Relaxed structures from a DFT study of these cases:
- solid Er(bipy)(C6H9O2)3 (C6H9O2 has SMILES CCC(=O)C=C(C)[O-]); molecular crystal
- gaseous Er(bipy)(C6H9O2)3 (C6H9O2 has SMILES CCC(=O)C=C(C)[O-])

They can include metastable forms, forms that only their symmetry keeps from distorting, and reference structures, such as a clean host or a free molecule. Many lattices were held, and may come from another functional.

The crystal (ErC28H35N2O6), relaxed in rev-vdW-DF2 with the lattice free:
{"group": "P2_1/c", "cell": {"a": 9.219, "b": 22.894, "c": 15.568, "beta": 124.65}, "sites": [["C", "4e", 0.0026, 0.6521, 0.1219], ["C", "4e", 0.0443, 0.7277, 0.8651], ["C", "4e", 0.0875, 0.2165, 0.036], ["C", "4e", 0.0883, 0.1198, 0.8498], ["C", "4e", 0.1193, 0.2107, 0.6576], ["C", "4e", 0.1369, 0.7291, 0.4406], ["C", "4e", 0.1536, 0.1829, 0.9838], ["C", "4e", 0.1827, 0.0457, 0.2585], ["C", "4e", 0.1869, 0.2393, 0.6086], ["C", "4e", 0.1874, 0.6605, 0.2227], ["C", "4e", 0.1912, 0.0527, 0.1641], ["C", "4e", 0.2047, 0.0483, 0.6017], ["C", "4e", 0.2233, 0.5044, 0.6275], ["C", "4e", 0.2518, 0.506, 0.1708], ["C", "4e", 0.258, 0.5012, 0.5502], ["C", "4e", 0.2614, 0.121, 0.8783], ["C", "4e", 0.2822, 0.7083, 0.2061], ["C", "4e", 0.2866, 0.55, 0.5075], ["C", "4e", 0.3016, 0.5415, 0.4167], ["C", "4e", 0.3255, 0.5888, 0.9599], ["C", "4e", 0.3315, 0.1845, 0.0195], ["C", "4e", 0.371, 0.0819, 0.6357], ["C", "4e", 0.3857, 0.1534, 0.9657], ["C", "4e", 0.3972, 0.6023, 0.8956], ["C", "4e", 0.3977, 0.2084, 0.3773], ["C", "4e", 0.4013, 0.6922, 0.1807], ["C", "4e", 0.4443, 0.0757, 0.5778], ["C", "4e", 0.4865, 0.7321, 0.1547], ["Er", "4e", 0.2857, 0.6489, 0.6645], ["H", "4e", 0.011, 0.6425, 0.0555], ["H", "4e", 0.014, 0.5942, 0.7167], ["H", "4e", 0.0674, 0.0719, 0.0975], ["H", "4e", 0.068, 0.1158, 0.3707], ["H", "4e", 0.0756, 0.0159, 0.2412], ["H", "4e", 0.0768, 0.192, 0.3968], ["H", "4e", 0.102, 0.7079, 0.827], ["H", "4e", 0.118, 0.0774, 0.6102], ["H", "4e", 0.1323, 0.5275, 0.1556], ["H", "4e", 0.1334, 0.0355, 0.519], ["H", "4e", 0.1592, 0.0883, 0.2814], ["H", "4e", 0.1763, 0.6734, 0.287], ["H", "4e", 0.1979, 0.1764, 0.714], ["H", "4e", 0.2066, 0.5612, 0.9126], ["H", "4e", 0.2073, 0.5708, 0.3528], ["H", "4e", 0.2533, 0.0418, 0.0185], ["H", "4e", 0.2631, 0.6195, 0.2445], ["H", "4e", 0.2674, 0.7151, 0.4633], ["H", "4e", 0.275, 0.0037, 0.8886], ["H", "4e", 0.2775, 0.2349, 0.3431], ["H", "4e", 0.2836, 0.6293, 0.9782], ["H", "4e", 0.2961, 0.0838, 0.1808], ["H", "4e", 0.3, 0.0974, 0.8331], ["H", "4e", 0.3066, 0.0273, 0.3254], ["H", "4e", 0.3152, 0.2263, 0.6265], ["H", "4e", 0.3241, 0.538, 0.1556], ["H", "4e", 0.3367, 0.0059, 0.7541], ["H", "4e", 0.3621, 0.1624, 0.3548], ["H", "4e", 0.3737, 0.0485, 0.5078], ["H", "4e", 0.4206, 0.5653, 0.0325], ["H", "4e", 0.4265, 0.2097, 0.0888], ["H", "4e", 0.4269, 0.6457, 0.18], ["H", "4e", 0.4344, 0.5536, 0.4387], ["H", "4e", 0.469, 0.2113, 0.4631], ["H", "4e", 0.4778, 0.6538, 0.5104], ["N", "4e", 0.0344, 0.1499, 0.9009], ["N", "4e", 0.0758, 0.7025, 0.4908], ["O", "4e", 0.2144, 0.5519, 0.6669], ["O", "4e", 0.242, 0.7391, 0.7118], ["O", "4e", 0.2988, 0.6029, 0.5391], ["O", "4e", 0.3054, 0.6368, 0.8182], ["O", "4e", 0.4384, 0.112, 0.7195], ["O", "4e", 0.4686, 0.7124, 0.6533]]}

A free molecule (28 C, 1 Er, 35 H, 2 N and 6 O atoms), relaxed in rev-vdW-DF2:
72
pbc="F F F"
H -0.488 5.707 -2.633
H -5.832 1.593 -0.808
H 1.792 4.883 -1.941
H -5.192 -0.596 0.27
H -2.475 4.31 -2.122
H -4.034 3.162 -1.49
H 1.837 0.65 -4.634
H 0.597 -4.686 1.361
H 1.161 0.703 4.548
H 1.949 2.652 -0.781
H -2.746 -1.093 0.591
H 4.245 1.588 -2.317
H 4.068 0.92 -3.975
H 4.509 -0.138 -2.594
H -2.619 -3.884 0.57
H -1.957 -4.347 -1.006
H -1.482 -5.263 0.466
H 3.79 1.706 2.557
H 2.983 2.097 4.112
H 2.753 3.138 2.669
H -2.589 0.45 -3.502
H -2.763 0.716 -5.26
H -1.869 1.893 -4.264
H 3.394 -1.45 2.807
H 4.148 -2.847 3.631
H 2.42 -2.48 3.878
H -1.714 -2.464 3.11
H -1.951 -2.66 4.871
H -0.32 -2.78 4.16
H -1.026 -1.027 -4.804
H -0.26 0.399 -5.535
H 2.694 -4.41 2.252
H 3.723 -3.384 1.227
H -0.643 -0.518 5.261
H -2.078 -0.241 4.251
O 2.184 0.226 -1.353
O -0.762 -2.125 -0.271
O 1.498 1.254 1.286
O -0.378 -0.195 -2.305
O 1.758 -1.627 0.776
O -0.665 -0.346 1.977
C -0.368 4.75 -2.123
C -4.785 1.331 -0.646
C 0.894 4.297 -1.745
C -4.435 0.122 -0.05
C -1.481 3.965 -1.837
C -3.776 2.209 -1.031
C 1.497 0.438 -3.62
C 0.559 -3.669 0.968
C 0.899 0.602 3.494
C 0.99 3.06 -1.109
C -3.083 -0.161 0.134
C -1.305 2.736 -1.187
C -2.437 1.852 -0.818
C 2.45 0.444 -2.583
C -0.586 -3.279 0.251
C 1.695 1.275 2.547
C 0.143 0.096 -3.432
C 1.673 -2.833 1.182
C -0.252 -0.139 3.168
N -0.077 2.294 -0.846
N -2.108 0.677 -0.242
C 3.9 0.724 -2.908
C -1.716 -4.268 0.065
C 2.871 2.1 3.02
C -2.079 0.82 -4.404
C 3.234 -2.487 3.136
C -1.284 -2.25 4.098
C -0.783 0.038 -4.636
C 2.876 -3.371 1.936
C -1.093 -0.74 4.281
Er 0.307 -0.122 -0.098

A free molecule (28 C, 1 Er, 35 H, 2 N and 6 O atoms), relaxed in rev-vdW-DF2:
72
pbc="F F F"
H -5.201 -1.144 -3.376
H -2.626 5.185 -1.913
H -3.756 -3.086 -2.667
H -0.475 5.198 -0.595
H -4.447 1.163 -2.858
H -3.645 3.004 -2.518
H -3.855 -2.228 2.285
H 3.606 0.697 3.271
H 3.717 -1.011 -2.796
H -1.616 -2.588 -1.435
H 0.533 2.987 0.059
H -1.923 -4.633 0.692
H -3.008 -4.404 2.106
H -1.225 -4.465 2.307
H 1.929 3.559 2.477
H 0.94 2.9 3.79
H 2.731 2.778 3.875
H 2.004 -3.922 -2.079
H 2.999 -3.158 -3.363
H 1.217 -3.28 -3.53
H -4.914 1.028 0.39
H -3.685 2.158 1.016
H -5.322 2.134 1.726
H 3.631 -2.855 0.391
H 5.204 -3.142 1.192
H 4.891 -1.605 0.341
H 3.581 2.442 0.067
H 5.116 2.838 -0.76
H 4.876 1.233 -0.018
H -3.697 0.962 3.227
H -4.886 -0.204 2.609
H 4.665 -1.298 2.855
H 3.452 -2.595 2.889
H 4.579 1.098 -2.533
H 3.329 2.36 -2.445
O -0.823 -2.23 0.918
O 0.712 1.277 1.734
O 0.739 -1.668 -1.472
O -1.906 0.283 1.311
O 1.822 -1.208 1.214
O 1.715 0.877 -0.932
C -4.262 -0.981 -2.844
C -2.148 4.252 -1.606
C -3.468 -2.056 -2.452
C -0.961 4.264 -0.879
C -3.839 0.313 -2.552
C -2.721 3.029 -1.943
C -2.964 -1.777 1.848
C 2.766 0.461 2.616
C 2.825 -0.793 -2.209
C -2.285 -1.79 -1.764
C -0.394 3.044 -0.514
C -2.633 0.501 -1.863
C -2.095 1.844 -1.535
C -1.913 -2.627 1.453
C 1.751 1.421 2.467
C 1.835 -1.791 -2.115
C -2.895 -0.37 1.78
C 2.746 -0.804 1.994
C 2.701 0.492 -1.648
N -1.882 -0.548 -1.467
N -0.946 1.865 -0.828
C -2.046 -4.119 1.659
C 1.86 2.736 3.208
C 2.044 -3.11 -2.823
C -4.524 1.508 1.303
C 4.437 -2.385 0.972
C 4.378 2.042 -0.576
C -4.055 0.455 2.313
C 3.874 -1.785 2.264
C 3.79 1.521 -1.892
Er 0.046 -0.25 0.184
